Simulation summary

Formula & Space group & Method & Overall single-axis fraction of the VBM spin texture (r2SCAN) [%] & r²SCAN spin-splitting energy ΔE at the CBM [meV] & Linear spin-splitting coefficient at the conduction band minimum (r2SCAN) [eV Å] & Rashba contribution to the spin texture at the conduction band edge (r2SCAN) [%] & Valley splitting Δ$_v$ of the valence band edge at the r²SCAN level [meV] \\
\hline
tetragonal CuAlSi$_2$As$_4$ & I$\bar{4}$, No. 82 & r²SCAN with spin-orbit coupling & 50 & 0.000 & 0.03 & 0.00 & 0.000 \\